{"formula": "NbW3S3Se5", "sg": "P3m1", "case": "chlorine-on-sulfur substitution (Cl_S) (site 1 of 3), site fraction 1/9", "xc": "PET-OMat-S (machine-learned potential)", "remark": "doubtful: it includes the strain energy of another functional's geometry", "substitutional energy [eV]": 0.78}
{"formula": "titanium vanadium oxide Ti3VO8", "sg": "P2/m", "case": "nitrogen-on-oxygen substitution (N_O) (site 4 of 4), site fraction 1/32", "xc": "HSE06", "calculated maximum gap around the Fermi energy [eV]": 2.642, "calculated ε(lowest unoccupied) − ε(highest occupied) [eV]": 2.642, "net spin magnetic moment per cell [μ_B]": 3, "highest spin moment of any atom [μ_B]": 0.858}
{"formula": "iron cobalt nickel boride Fe3Co4NiB4", "sg": "Amm2", "case": "zinc-on-iron substitution (Zn_Fe) (next to 4 B, 6 Co, 4 Fe and 1 Ni), site fraction 1/9", "xc": "PBEsol", "a-axis length [angstrom]": 6.969, "lattice parameter b [angstrom]": 4.170, "length of lattice vector c [angstrom]": 7.058, "⟨d⟩ from the doped site to its 15 NNs [angstrom]": 2.479, "volume change per atom [%]": 0.721}
{"formula": "rhodium tantalum oxide RhTaO4", "sg": "P2/c", "case": "neutral copper interstitial (Cu_i), supercell of 48 atoms", "xc": "r2SCAN", "largest displacement magnitude among host-lattice atoms [angstrom]": 0.147}
{"formula": "strontium osmium oxide Sr2OsO6", "sg": "P-3", "case": "sodium-on-strontium substitution (Na_Sr), site fraction 1/6", "xc": "r2SCAN", "a-axis length [angstrom]": 5.500, "length of lattice vector c [angstrom]": 4.356, "⟨d⟩ from the doped site to its 12 NNs [angstrom]": 2.780, "volume change per atom [%]": -0.237}
{"formula": "SnGeO2", "sg": "P4/nmm", "case": "neutral Sn interstitial, 32-atom cell, from the pure elements", "xc": "PET-OMat-S (machine-learned potential)", "remark": "doubtful: it includes the strain energy of another functional's geometry", "E_f [eV]": 5.11}
{"formula": "intermetallic ScIrAl2", "sg": "Cmcm", "xc": "HSE06", "density of states within about 0.2 eV of the Fermi energy [states/eV per atom]": 0.441}
{"formula": "La3Si2CO9F3", "sg": "Amm2", "xc": "r2SCAN", "formation energy [eV/atom]": -3.22}
{"formula": "magnesium cobalt rhodium silicide Mg2CoRhSi", "sg": "Pmc21", "xc": "PBEsol", "formation energy [eV/atom]": -0.45}
{"formula": "magnesium nickel boride Mg2Ni3B", "sg": "R-3m", "case": "platinum-on-nickel substitution (Pt_Ni), site fraction 1/12", "xc": "r2SCAN", "substitutional energy [eV]": -0.94}
{"formula": "intermetallic Ba2IrCu", "sg": "R3m", "case": "platinum-on-copper substitution (Pt_Cu), site fraction 1/7", "xc": "SevenNet-l3i5 (machine-learned potential)", "substitutional energy [eV]": -0.85}
{"formula": "scandium manganese rhodium boride Sc2MnRh5B2", "sg": "P4/mbm", "case": "cobalt-on-manganese substitution (Co_Mn), site fraction 1/4", "xc": "optPBE-vdW", "remark": "not the ground state; doubtful: it includes the strain energy of another functional's geometry", "substitutional energy [eV]": 0.72}
{"formula": "In2NP", "sg": "P3m1", "xc": "SOGGA", "calculated ε(lowest unoccupied) − ε(highest occupied) [eV]": 0.000}
{"formula": "intermetallic NbIrCu4", "sg": "F-43m", "case": "zinc-on-copper substitution (Zn_Cu), site fraction 1/16", "xc": "r2SCAN", "density of states within about 0.4 eV of the Fermi energy [states/eV per atom]": 0.367}
{"formula": "strontium scandium chromium oxide Sr3ScCrO6", "sg": "R-3c", "case": "barium-on-strontium substitution (Ba_Sr), with 16.7% barium", "xc": "PBEsol+DMFT", "remark": "not the ground state", "largest long-lived d-shell local moment in the paramagnetic state [μ_B]": 2.884, "maximum short-time (τ = 0) d-shell moment [μ_B]": 3.040}
{"formula": "intermetallic La5Pd2Al", "sg": "Fmmm", "case": "tin-on-aluminum substitution (Sn_Al), site fraction 1/4", "xc": "MACE-MPA-0 (machine-learned potential)", "substitutional energy [eV]": -1.18}
{"formula": "BaCu2In", "sg": "R-3m", "case": "(11-20) surface, 9.0 Å film", "xc": "PBEsol", "density of states within about 0.2 eV of the Fermi energy [states/eV per atom]": 0.693}
{"formula": "calcium silver antimonide CaAgSb", "sg": "Pnma", "case": "(0 1 0) surface plane, 4.6 Å thick film", "xc": "r2SCAN", "VBM depth below vacuum [eV]": 4.01}
{"formula": "zirconium indium nitride Zr2InN", "case": "slab cut parallel to the (11-20) plane, ≈10-Å-thick layer with the outermost In substituted by Bi, indices in the ordered crystal's lattice basis", "xc": "HSE06", "calculated band gap [eV]": 0.00}
{"formula": "In3Al2NP4", "sg": "Cm", "case": "neutral interstitial aluminum (Al_i), relative to the pure elements, supercell of 30 atoms", "xc": "PBEsol", "E_f [eV]": 0.61}
{"formula": "Cd2Zn2S3Se", "sg": "R3m", "case": "(11-20) surface, 10.0 Å film", "xc": "r2SCAN+D4", "VBM depth below vacuum [eV]": 6.10}
{"formula": "B6PAs3Sb2", "sg": "P3m1", "xc": "r2SCAN", "a-axis length [angstrom]": 3.472, "length of lattice vector c [angstrom]": 17.01}
{"formula": "barium gold silicide BaAu3Si", "sg": "P4/nmm", "xc": "r2SCAN+D3(BJ)", "calculated band gap [eV]": 0.00}
{"formula": "yttrium nickel germanide Y2NiGe3", "sg": "P6/mmm", "xc": "LDA", "density of states within about 0.4 eV of the Fermi energy [states/eV per atom]": 0.387}
{"formula": "ordered Cd0.25Hg0.75S", "sg": "Pmn21", "case": "gold-on-cadmium substitution (Au_Cd), site fraction 1/4", "xc": "r2SCAN", "a-axis length [angstrom]": 8.353, "lattice parameter b [angstrom]": 7.222, "length of lattice vector c [angstrom]": 6.828, "⟨d⟩ from the doped site to its 4 NNs [angstrom]": 2.466, "volume change per atom [%]": -0.954}
{"formula": "intermetallic Ti7Rh(1 0 0) surface", "sg": "Immm", "case": "6.1 Å thick film", "xc": "vdW-DF2", "work function φ [eV]": 3.04}
{"formula": "intermetallic Ag2Cu3(0001) surface", "sg": "R-3m", "case": "10.7 Å thick film", "xc": "HSE06", "work function φ [eV]": 4.43}
{"formula": "Cu2Ga2SeTe3", "sg": "Cm", "xc": "PBEsol+D3(BJ)", "calculated band gap [eV]": 0.00}
{"formula": "intermetallic TaMo5(10-10) surface", "sg": "P-3m1", "case": "7.7 Å thick film", "xc": "r2SCAN", "density of states within about 0.2 eV of the Fermi energy [states/eV per atom]": 0.812}
{"formula": "WMoTeS2Se", "case": "sheet", "xc": "CHGNet 0.3.0 (machine-learned potential)", "ΔE_mix vs. isostructural 2D WMoS3Se and 2D WMoTe3Se [meV atom⁻¹]": 29.43}
{"formula": "intermetallic Au3In4Sn2", "sg": "P-3m1", "case": "zinc-on-tin substitution (Zn_Sn), site fraction 1/8", "xc": "HSE06", "density of states within about 0.4 eV of the Fermi energy [states/eV per atom]": 0.295}
{"formula": "Ga3AlN3P", "sg": "P3m1", "xc": "LDA", "density of states within about 0.4 eV of the Fermi energy [states/eV per atom]": 0.063}